We ran vdW-DF3-opt2 on TiOF2 [P4/mmm] and found that its density is 3.00 g/cm3 and its energy relative to competing phases is 106 meV per atom. In experiments on TiOF2 (cubic, Pm-3m), the density is 3.09 g/cm³ (X-ray diffraction). We ran PBE on NaCuAs [P63/mmc] and found that its volume is 21.0 Å3/atom.